1. BaV2CoO8(10-10) (space group No. 147), 4.5 Å film: r2SCAN (remark: doubtful: the reference from which the result counts may be unsound) surface energy 0.44 J/m2
2. TaNbAs2 (space group Imm2), neutral Ta-on-Nb antisite, under -2.4% of biaxial strain in the (001) plane ({001} on the underlying tetragonal axes), 36-atom cell, from the pure elements: MACE-MPA-0 (machine-learned potential) defect formation energy 0.37 eV